Compound  Space group  Theory  Electronic DOS at the Fermi energy [per eV per atom]
HfMo2Nb  Fm-3m  r2SCAN  1.11
PRhTi  P-62m  r2SCAN  0.41
In4PdPtSr2  Amm2  r2SCAN  0.41
MnPRh  P-62m  r2SCAN  0.27